[MN15] Zn3CdTeSe3 (No. 6) (remark: doubtful: it includes the strain energy of another functional's geometry): formation energy referenced to the Pmm2 phases of CdZn3Se4 and CdZn3Te4 = 13.88 meV/atom